Simulation summary

1. NH2NH on Ru(0001) with 1.9 preadsorbed MeCp ligands per nm², periodic surface cell of 1.59 square nanometres: rev-vdW-DF2 shortest bond from adsorbate N to surface Ru 2.13 Å, N-H bond length within the adsorbate 1.03 Å, N-N bond length within the adsorbate 1.45 Å